DFT results

Crystal  Symmetry  Theory  Remark  ΔH_mix relative to BaCuO4 (P-1) and BaAgO4 (P-1) [meV per atom]
Ba2CuAgO8  P1  LAK  doubtful: it includes the strain energy of another functional's geometry  4.483